Computed values

We ran ωB97M-V/SMD//B3LYP-D4 with no outer waters on the aqueous conversion of [ReO3Cl(H2O)2] (distorted octahedral, singlet) to [ReO3Cl] (tetrahedral, singlet) (balanced by liquid water) (remark: not checked against measurements) and found that its ΔG°(25 °C) is -2.1 kJ/mol.
We ran r2SCAN+rVV10 on the reaction S(surface) + 2 H2O(g) → 2 O(surface) + H2S(g) + H2(g) on structure obtained from a monolayer of MoS2 by exchanging 2.9 S/nm² for 2 O apiece (1.40 nm² cell) (remark: not checked against measurements; a rebuilt layer, which a real surface needn't reach; this coverage is unstable against its neighbours, or a lower structure was missed) and found that its average reaction energy from zero to this coverage is 3.02 eV and its average ΔE of reaction over the coverage range from 0.7 per nm² to the present coverage is 3.01 eV.